DFT results

According to PBE0-D3(BJ)//ωB97X-D3(BJ), the gas-phase dissociation GaCl2(NEtMe) → GaCl(NEtMe) + Cl (remark: not checked against measurements) has a BDE at 0 K of 4.28 eV. At the PBE0-D3(BJ)//ωB97X-D3(BJ) level, NiPr₂ → (CH₃)₂CHNC(CH₃)₂ + H (gas phase) (parent molecule: diisopropylaminyl radical) (remark: not checked against measurements) shows a BDE at 0 K of 1.26 eV. At the CCSD(T)//ωB97X-D3(BJ) level, the gas-phase dissociation HfMeF2 → HfF2 + CH3 (remark: not checked against measurements; the spin-orbit correction may lower a closed shell slightly too much) shows a BDE at 0 K of 2.81 eV. According to r2SCAN-D4//ωB97X-D3(BJ), Ga(GeH₃)Cl₂ → Ga(GeH₃)Cl + Cl (gas phase) (remark: not checked against measurements) has a BDE at 0 K of 4.21 eV. According to CCSD(T)//ωB97X-D3(BJ), cleavage of the RhI(CO)₂–CO bond in gas-phase RhI(CO)₃ (remark: not checked against measurements) has a BDE at 0 K of 1.42 eV. At the B2GP-PLYP-D3(BJ)//ωB97X-D3(BJ) level, the gas-phase dissociation HONO → NO + OH (parent molecule: nitrous acid) (remark: not checked against measurements) shows a BDE at 0 K of 1.92 eV. At the CCSD(T)//ωB97X-D3(BJ) level, the gas-phase dissociation ScCl2(NHMe) → ScCl2 + NHMe (remark: not checked against measurements) shows a BDE at 0 K of 4.49 eV. According to ωB97M-V//ωB97X-D3(BJ), RuO₂Br → RuO₂ + Br (gas phase) (remark: not checked against measurements; unsure, as CCSD(T) disagrees) has a BDE at 0 K of 2.45 eV. According to ωB97M-V//ωB97X-D3(BJ), cleavage of the MnH(CO)₃–CO bond in gas-phase MnH(CO)₄ (remark: not checked against measurements; the double hybrid and the other functionals disagree; a ground state's spin is unsure) has a BDE at 0 K of 1.33 eV. According to B2GP-PLYP-D3(BJ)//ωB97X-D3(BJ), RuOBr₃ → RuBr₃ + O (gas phase) (remark: not checked against measurements) has a BDE at 0 K of 4.75 eV. At the r2SCAN-D4//ωB97X-D3(BJ) level, cleavage of the Co(CO)–NO bond in gas-phase Co(CO)(NO) (remark: not checked against measurements) shows a BDE at 0 K of 2.60 eV. At the ωB97M-V//ωB97X-D3(BJ) level, BBrI → BI + Br (gas phase) (remark: not checked against measurements) shows a BDE at 0 K of 2.81 eV. At the r2SCAN-D4//ωB97X-D3(BJ) level, MoO₂I → MoO₂ + I (gas phase) (remark: not checked against measurements) shows a BDE at 0 K of 3.27 eV. At the B2GP-PLYP-D3(BJ)//ωB97X-D3(BJ) level, the gas-phase dissociation Co(O)H2 → CoH2 + O (remark: not checked against measurements; the double hybrid and the other functionals disagree; spin-contaminated; a species has a lower, rearranged form; the neutral has a lower form) shows a BDE at 0 K of 1.91 eV. At the B2GP-PLYP-D3(BJ)//ωB97X-D3(BJ) level, the gas-phase dissociation InMe2(SiH3) → InMe(SiH3) + CH3 (remark: not checked against measurements) shows a BDE at 0 K of 2.59 eV. At the r2SCAN-D4//ωB97X-D3(BJ) level, the gas-phase dissociation Rh(MeCp)(CO)2 → Rh(CO)2 + MeCp (remark: not checked against measurements) shows a BDE at 0 K of 3.67 eV.